Calculations on gaseous SiH2Et (name: ethyldihydridosilicon) with G0W0@ωB97X-D3(BJ)//ωB97X-D3(BJ) (remark: not checked against measurements) yield a binding energy of occupied level 7 (counted from the highest, with levels of like energy grouped) of 13.4 eV, a binding energy of occupied level 8 (counted from the highest, with levels of like energy grouped) of 14.7 eV, a binding energy of occupied level 9 (counted from the highest, with levels of like energy grouped) of 15.7 eV, a binding energy of occupied level 10 (counted from the highest, with levels of like energy grouped) of 16.8 eV, a binding energy of occupied level 11 (counted from the highest, with levels of like energy grouped) of 17.4 eV and a binding energy of occupied level 12 (counted from the highest, with levels of like energy grouped) of 20.7 eV.